We ran rev-vdW-DF2 on Sc(MeCp)2 adsorbed on Al/Sc-terminated Al3Sc(111) and found that its shortest Sc-Al distance (adsorbate Sc, surface Al) is 2.85 Å, its minimum Sc(ads)-Sc(surf) bond distance is 3.65 Å, its shortest C-Sc distance (adsorbate C, surface Sc) is 2.51 Å, its longest carbon-carbon bond length in the adsorbate is 1.50 Å and its longest scandium-carbon bond length in the adsorbate is 2.70 Å. We ran r2SCAN+rVV10 on initially bare α-MoO3(010), after adsorbing 1.5 HF per nm² (1.29 nm² cell) (remark: the slab may be too thin) and found that its mean Bader charge per added fluorine atom bonded to 1 H is -0.76 e and its mean F-H bond length for added F bonded to 1 H is 0.944 Å.